DFT results

## Mg3IrIn3 (P63/mmc)
r2SCAN results
elastic tensor component C11: 72.1 GPa
elastic tensor component C12: 29.9 GPa
elastic tensor component C13: 47.9 GPa
elastic tensor component C33: 127 GPa
elastic tensor component C44: 27.9 GPa

## BaPdSn3 (I4mm, tetragonal)
r2SCAN results
elastic tensor component C11: 94.1 GPa
elastic tensor component C12: 41.9 GPa
elastic tensor component C13: 46.9 GPa
elastic tensor component C33: 94.1 GPa
elastic tensor component C44: 29.9 GPa
elastic tensor component C66: 29.0 GPa

## AgAsSeO6 (P312, trigonal)
r2SCAN results
elastic tensor component C11: 277 GPa
elastic tensor component C12: 123 GPa
elastic tensor component C13: 49.5 GPa
elastic tensor component C33: 87.1 GPa
elastic tensor component C44: 13.4 GPa
elastic tensor component C15: 3.1 GPa

## Li3(TeO3)(OH) (P21/m)
r2SCAN+rVV10 results
elastic tensor component C44: 24.3 GPa
elastic tensor component C55: 14.7 GPa
elastic tensor component C66: 26.2 GPa
elastic tensor component C15: -2.7 GPa
elastic tensor component C25: 1.1 GPa
elastic tensor component C35: -1.4 GPa

## La8Co3Ru (Cm, monoclinic)
r2SCAN results
elastic tensor component C46: 0.6 GPa

## SrYAl6 (Pmm2, orthorhombic)
r2SCAN results
elastic tensor component C44: 44.4 GPa
elastic tensor component C55: 49.6 GPa
elastic tensor component C66: 48.3 GPa

## C12H12Dy2N2O16 (P-1, triclinic)
r2SCAN+rVV10 results
elastic tensor component C24: 7.4 GPa
elastic tensor component C25: -15.4 GPa
elastic tensor component C26: -13.9 GPa
elastic tensor component C34: 2.0 GPa
elastic tensor component C35: -19.5 GPa
elastic tensor component C36: 9.6 GPa

## C6H2O2N2Cl2 (P-1, triclinic)
r2SCAN+rVV10 results
elastic tensor component C45: 1.5 GPa
elastic tensor component C46: -1.0 GPa
elastic tensor component C56: -1.9 GPa

## Y3O4Br (Cmcm, orthorhombic)
r2SCAN results
elastic tensor component C11: 173 GPa
elastic tensor component C12: 73.4 GPa
elastic tensor component C13: 67.7 GPa
elastic tensor component C22: 195 GPa
elastic tensor component C23: 79.8 GPa
elastic tensor component C33: 205 GPa

## La6AgIn2 (P-62m, hexagonal)
r2SCAN results
elastic tensor component C11: 63.3 GPa
elastic tensor component C12: 32.0 GPa
elastic tensor component C13: 25.2 GPa
elastic tensor component C33: 40.6 GPa
elastic tensor component C44: 18.8 GPa

## Ta3Se2 (Aem2, orthorhombic)
r2SCAN+rVV10 results
elastic tensor component C44: 60.7 GPa
elastic tensor component C55: 67.2 GPa
elastic tensor component C66: 58.1 GPa

## CrZr3S6 (R-3, rhombohedral)
r2SCAN results
elastic tensor component C11: 140 GPa
elastic tensor component C12: 33.5 GPa
elastic tensor component C13: 23.1 GPa
elastic tensor component C33: 89.3 GPa
elastic tensor component C44: 35.0 GPa
elastic tensor component C14: -0.4 GPa

## Sc6Si2BiSe3 (C2/m, monoclinic)
r2SCAN results
elastic tensor component C11: 155 GPa
elastic tensor component C12: 35.1 GPa
elastic tensor component C13: 35.1 GPa
elastic tensor component C22: 136 GPa
elastic tensor component C23: 58.2 GPa
elastic tensor component C33: 137 GPa

## Ta5Pd (Cmmm, orthorhombic)
r2SCAN results
elastic tensor component C11: 265 GPa
elastic tensor component C12: 151 GPa
elastic tensor component C13: 183 GPa
elastic tensor component C22: 324 GPa
elastic tensor component C23: 169 GPa
elastic tensor component C33: 282 GPa

## Rb2Nb3Cl9 (C2/m)
r2SCAN+rVV10 results
elastic tensor component C11: 35.4 GPa
elastic tensor component C12: 20.4 GPa
elastic tensor component C13: 8.6 GPa
elastic tensor component C22: 19.6 GPa
elastic tensor component C23: 5.9 GPa
elastic tensor component C33: 34.8 GPa

## Co2Ni8Ir (C2/m, monoclinic)
r2SCAN results
elastic tensor component C46: -6.5 GPa